DFT results

Crystal & Space group & Case & Functional & Result \\
\hline
β-Si$_3$N$_4$ & P6$_3$/m & point defect Be$_\text{Si}$, net charge -2 e & HSE06 & distance from Be to N (the nearest N) 1.73 Å; stretching force constant between Be and N (the nearest N) 4.1 eV/Å²; distance from Be to N (the 2nd nearest N) 1.74 Å; stretching force constant between Be and N (the 2nd nearest N) 3.7 eV/Å²; distance from Be to N (the 3rd to 4th nearest N) 1.75 Å; stretching force constant between Be and N (the 3rd to 4th nearest N) 3.4 eV/Å² \\
BN & F-43m & Be on B's site, charge -1 & PBEsol & distance from Be to N (the 4 nearest N) 1.64 Å; stretching force constant between Be and N (the 4 nearest N) 9.8 eV/Å² \\